CeAsO (I4/mmm, #139), (101) face by r2SCAN meta-GGA => E_surf 0.61 J m⁻²
HfTeO5 (C2/c, #15), (11-2) face by r2SCAN meta-GGA => E_surf 0.96 J m⁻²
ScNb3O9 (P2_1/m, #11), (11-1) face by r2SCAN meta-GGA => E_surf 0.68 J m⁻²
Ti6TaRe2 (C2/m, #12), (11-3) face by r2SCAN meta-GGA => E_surf 2.37 J m⁻²
MgWO4 (Cmmm, #65), (010) face by r2SCAN meta-GGA => E_surf 0.33 J m⁻²
ScFe2 (Fd-3m), (311) surface by r2SCAN meta-GGA => E_surf 1.97 J m⁻²
Bi15ScO24 (P1, #1), (12-1) face by r2SCAN meta-GGA => E_surf 0.25 J m⁻²
CsNbN2 (Fd-3m, #227), (110) face by r2SCAN meta-GGA => E_surf 1.30 J m⁻²